r²SCAN+U gives Ti2V2O9 (titanium vanadium oxide) (C2/c) a net magnetic moment of 0.0 μB/atom. HSE06 predicts that vacancy-ordered double perovskite Cs2TeCl6 (Fm-3m) has a computed least direct gap of 3.52 eV. r²SCAN+rVV10 predicts that the (0001) surface plane of WMoS4 (tungsten molybdenum sulfide) (P-6m2) has a surface energy of 0.2 J/m2. phonons alone in r²SCAN, at 300 K gives CaMgScN2 (P3m1) (spin-orbit: if heavy) a phonon-limited resistivity at 300 K in r2SCAN, with any correction for spin-orbit coupling of 22.31 μΩ cm and a mean free path of electrons at 300 K in r2SCAN, with any correction for spin-orbit coupling of 17.9 nm. HSE06 predicts that Y2InSbO7 (Imma) has a computed least direct gap of 4.03 eV. Experiment gives Y2InSbO7 (pyrochlore, Fd-3m) an optical gap of 2.62 eV. r²SCAN predicts that a Lu3GeS2(010) slab (Immm) has a surface energy of 0.8 J/m2. r²SCAN gives the Y-Tc compound YTc2 (Fd-3m) a shear modulus of 10 GPa and a Young's modulus of 30 GPa. r²SCAN predicts that BeAl2C2 (beryllium aluminum carbide) (R3m) has a volume of 10 Å³/atom. r²SCAN predicts that NaSr4Al2B8O18Cl3 (P4_2nm) has a formation energy of -2.9 eV/atom. r²SCAN gives NaLaThRuAsO2Te (P4/nmm) a density of 7.51 g/cm³, a cohesive energy of 5.74 eV/atom and a states at Fermi level of 0.242 per eV per atom. r²SCAN gives Cs2LuGaO4 (cesium lutetium gallium oxide) (Cc) a shear modulus of 20 GPa and a Young's modulus of 49 GPa. r²SCAN gives the Zn-Ga-Al compound Zn2GaAl3 (Cmcm) a ratio of the second-greatest to the greatest of the three principal plasma energies of 0.92, a share of sunlight that a flat surface absorbs of 9 %, a transmittance of daylight through a film 10 nm thick of 8 %, a plasmonic quality −ε1/ε2 at 633 nm of 2.81, a reflectance at 633 nm of 92 % and a contrast of the reflectance between polarisations at 633 nm of 0 points. r²SCAN gives the (201) surface of FeCoGe2 (P21) a work function of 4.7 eV. r²SCAN gives the (110) surface plane of Ag6O8(SO4) (F-43m) a surface energy of 0.3 J/m2. r²SCAN gives the Fe-Ir compound Fe5Ir3 (Cmmm) a density of 13.46 g/cm³, an energy above competing phases of 11 meV/atom, a cohesive energy of 5.76 eV/atom and a states at Fermi level of 0.30 per eV per atom. r²SCAN predicts that Mg2MnAu3Sb3 (magnesium manganese gold antimonide) (I-4m2) has a bulk modulus of 82 GPa. r²SCANh gives ZnWO4 (P2/c) an electronic permittivity of 4.61, a lowest optical vibration at Γ of 88 cm⁻¹ and a highest vibration at Γ, with the longitudinal shift of 923 cm⁻¹. Boltzmann equation in r²SCAN predicts that MgZnS2 (P-4m2) (temperature: 300, grain: 20) has a mean lattice thermal conductivity at 300 K by the Boltzmann equation in r2SCAN of 17.57 W/(m K), a lattice thermal conductivity in its worst direction at 300 K by the Boltzmann equation in r2SCAN of 15.05 W/(m K), a ratio of the best direction's lattice thermal conductivity to the worst's at 300 K by the Boltzmann equation in r2SCAN of 1.25, a mean width of the phonons, as a share of their frequency, at 300 K by the Boltzmann equation in r2SCAN of 0.96 %, a share of the lattice thermal conductivity that is tunnelling between modes at 300 K by the Boltzmann equation in r2SCAN of 0.52 % and a mean lattice thermal conductivity in r2SCAN at 300 K in grains of 20 nm of 4.6 W/(m K). DD-r²SCANH with spin-orbit coupling gives NaSnBr3 (sodium tin bromide) (R3c) an excess of the least direct gap over the band gap by DD-r2SCANH of 0.01 eV. r²SCAN predicts that an Ag2Zn2ThSiO4(AsO4)2(10-1) slab (C2/c) has a surface energy of 0.6 J/m2. r²SCAN predicts that Mg9GaO8 (magnesium gallium oxide) (P-3m1) has a volume of 10 Å³/atom. PBEsol gives Pd4Au4Sb (palladium gold antimonide) (I4/mmm) a bulk modulus of 176 GPa. r²SCAN gives the (102) surface plane of ZnCoS2 (zinc cobalt sulfide) (I-42d) an ionization energy of 5.7 eV. a symmetry test for polarity (on r²SCAN+U's structure) predicts that Ba2SmMoO6 (barium samarium molybdenum oxide) (C2/m) has an ideal switching field of 0 MV/cm.